Simulation summary

Q: What does r2SCAN+rVV10 give for HAsO3 in P1?
A: The formation energy is -1.19 eV/atom.

Q: What does HSE06 give for cubic perovskite NiAgF3?
A: The formation energy is -1.91 eV/atom.